compound	symmetry	method	theoretical E_gap [eV]	lab value
MgZnO2	#123	HSE06@PBE	3.49	Mg0.5Zn0.5O (alloy): band gap 4.5 eV (film, metastable solid solution)